With MACE-MPA-0 (machine-learned potential), we obtain for Ta$_{2}$Ir$_{5}$RuGe$_{4}$ (I4/mmm) a ΔH$_{f}$ of -0.31 eV atom⁻¹. Calculations on Ti4CrFe3 (P4/mmm) with r²SCAN yield a ΔH$_{f}$ of -0.11 eV atom⁻¹. Calculations on NbRh (P4/mmm) with TM yield a ΔH$_{f}$ of -0.42 eV atom⁻¹. Calculations on Mn$_{2}$FeGe (P4/mmm) with r²SCAN (remark: doubtful: it relaxed to a cell whose proportions differ from the given one's by over 8%) yield a ΔH$_{f}$ of -0.11 eV atom⁻¹. Calculations on barium bismuth oxide (P$\bar{1}$) with HSE06 (remark: doubtful: it includes the strain energy of another functional's geometry) yield a ΔH$_{f}$ of -1.83 eV atom⁻¹. Calculations on In$_{2}$Ga$_{3}$P$_{4}$Sb (R3m) with mBEEF (remark: doubtful: it includes the strain energy of another functional's geometry) yield a ΔH$_{f}$ of -0.29 eV atom⁻¹. Calculations on Sr$_{6}$IrO (P$\bar{3}$1m) with r²SCAN yield a ΔH$_{f}$ of -0.70 eV atom⁻¹. Calculations on Sn$_{2}$TeO$_{5}$ (P$\bar{4}$2$_{1}$c) with LAK (remark: doubtful: it includes the strain energy of another functional's geometry) yield a ΔH$_{f}$ of -1.24 eV atom⁻¹. Calculations on In$_{4}$Bi (P$\bar{3}$m1) with RPA@r2SCAN (remark: doubtful: it includes the strain energy of another functional's geometry) yield a ΔH$_{f}$ of 0.04 eV atom⁻¹. With r²SCAN, we obtain for Sr$_{3}$FeRuO$_{8}$ (R3m) (remark: doubtful) a ΔH$_{f}$ of -2.12 eV atom⁻¹. With r²SCAN, we obtain for BeCdGe2As4 (I-4) a ΔH$_{f}$ of -0.16 eV atom⁻¹. Calculations on Mg$_{2}$ZnSnSe$_{4}$ (Pmm2) with HSE06 (remark: doubtful: it includes the strain energy of another functional's geometry) yield a ΔH$_{f}$ of -0.86 eV atom⁻¹. Calculations on Na$_{5}$H$_{4}$F (R$\bar{3}$m) with AM05 (remark: doubtful: it includes the strain energy of another functional's geometry) yield a ΔH$_{f}$ of -0.65 eV atom⁻¹. Calculations on osmium tetraphosphide (C222$_{1}$) with r2SCAN+rVV10 yield a ΔH$_{f}$ of -0.44 eV atom⁻¹. With LDA, we obtain for C14H12N2Se4 (P-1) (remark: doubtful: it includes the strain energy of another functional's geometry) a ΔH$_{f}$ of 0.02 eV atom⁻¹. With PBEsol, we obtain for Ti$_{4}$AlSnC$_{2}$ (P$\bar{6}$m2) a ΔH$_{f}$ of -0.80 eV atom⁻¹.